CaRuNiGa2 (space group I-4m2) by SevenNet-l3i5 (machine-learned potential) (remark: without LO-TO splitting) -> top zone-centre optical mode 262 cm-1
SrCaAgBi (space group F-43m) by B3PW91 (remark: doubtful) -> calculated E_g (direct) 0.624 eV
BaRu2GeAs (space group I4mm) by PET-OMat-S (machine-learned potential) -> single-crystal elastic constant C44 38.15 GPa, VRH Poisson's ratio 0.212, longitudinal acoustic velocity (polycrystalline average) 3.962 km/s, speed of sound (shear waves, polycrystal) 2.394 km/s, Debye temperature (elastic) 281.8 K
Ti3MoSi2 (space group Fmm2), uniaxial strain ε = +2% along [010] by r2SCAN -> electronic density of states near the Fermi level (within about 0.2 eV) 0.749 states/eV per atom, E_strain 5.498 meV/atom, uniaxial stress (tension positive) 5.608 GPa
TaV3 (space group Fm-3m) by LDA -> electronic density of states near the Fermi level (within about 0.2 eV) 1.781 states/eV per atom, average Fermi velocity 3.753 10⁵ m/s
NaAg3ZrTe4 (space group P-43m) by PBEsol -> ε_s 7.9
NBrCl (space group P-1) by G0W0+BSE -> ground-state direct-exciton binding energy 1.867 eV, spectral position of the lowest-energy bright exciton 4.226 eV, 589 nm refractive index with excitonic contributions included 1.931
HHgCl3 (space group P-1), external pressure of 1.5 GPa by HSE06+D3 -> cell parameter a 3.898 Å, cell parameter along the b axis 7.219 Å, unit-cell parameter c 8.743 Å, mass per unit volume 4.362 g/cm³, mean NN distance 1.900 Å, shortest Cl–X distance (X in the first shell) 1.293 Å
ZrVC (space group C2/m) by HSE06 -> electronic density of states near the Fermi level (within about 0.2 eV) 0.413 states/eV per atom
MgGa2S4 (space group P-42m) by HSE06 -> mass per unit volume 3.126 g/cm³, mean NN distance 2.317 Å, cell parameter a 5.206 Å, unit-cell parameter c 5.722 Å, avg. NN distance at the S site (3 neighbors) 2.346 Å
ordered Mg0.25Zn0.75SiAs2 (space group P1) by PBEsol -> calculated E_g (direct) 1.018 eV
CBrN (space group Pmmn), external pressure of 6 GPa by DD-RSH-CAM -> calculated E_g (direct) 7.693 eV
Y2RuAgC (space group P4/mmm) by LDA -> electronic density of states near the Fermi level (within about 0.2 eV) 0.471 states/eV per atom
LiAuSn (space group P6_3/mmc) by LDA -> enthalpy of formation -0.50 eV atom⁻¹
ordered Sc0.25Al0.75N (space group P3m1), (0001) in-plane biaxial strain of -3% by r2SCAN -> cell volume per atom 10.9 Å^3/atom
ordered Zn0.5Cd0.5Se0.5Te0.25S0.25 (space group P1) by HSE06 -> cell volume per atom 26.4 Å^3/atom
LaHS2 (space group P2_1/m) by r2SCAN -> ε_s 11.1
Mg2Co3As (space group R-3m) by PBEsol+DMFT -> calculated band gap E_g 0.00 eV
Sr2AuSb (space group Amm2) by vdW-DF3-opt2 -> lowest optical phonon frequency at Γ (imaginary shown as negative) 52.83 cm-1
TiNbN (space group P4/nmm) by HSE06 -> lowest optical phonon frequency at Γ (imaginary shown as negative) 129.9 cm-1
AgGa2Ge (space group P4/mmm) by WC (remark: without LO-TO splitting) -> top zone-centre optical mode 147 cm-1
BaNb2F6 (space group P-31m) by LDA -> enthalpy of formation -3.03 eV atom⁻¹
ordered ZnAl1.5In0.5O4 (space group R-3m) by WC (remark: doubtful: it includes the strain energy of another functional's geometry) -> enthalpy of formation -2.36 eV atom⁻¹
WRu2Ag (space group Cmcm), fixed WRu2Ir cell by TM -> electronic density of states near the Fermi level (within about 0.2 eV) 0.900 states/eV per atom
WZn7 (space group Fm-3m) by rSCAN -> calculated band gap E_g 0.00 eV
Cs2TeO3 (space group P321) by PBEsol -> ε_s 9.4
ordered Cd0.2Zn0.8Se0.8Te0.2 (space group R3m), (11-20) in-plane biaxial strain of +1.6% by r2SCAN -> cell parameter a 4.151 Å, unit-cell parameter c 51.94 Å, mass per unit volume 5.328 g/cm³, mean NN distance 2.517 Å, shortest Te–X distance (X in the first shell) 2.658 Å, maximum distance from Te to its first-shell neighbors 2.755 Å
NbAlW10 (space group P-1) by HSE06 -> cell volume per atom 15.9 Å^3/atom
Heusler TiRu2Sn (space group Fm-3m) by optPBE-vdW (remark: without LO-TO splitting) -> top zone-centre optical mode 217 cm-1
BaPdGaSi2 (space group I4mm) by HSE06 -> K_0 74 GPa
ordered Ta0.5Nb0.5CoGe (space group P-4m2) by PBEsol+DMFT -> maximum PM-phase persistent d-shell moment 0.037 Bohr magnetons, maximum short-time (τ = 0) d-shell moment 1.716 Bohr magnetons
TiNbGe (space group I4/mmm), fixed TiVGe cell by HSE06 -> electronic density of states near the Fermi level (within about 0.2 eV) 0.381 states/eV per atom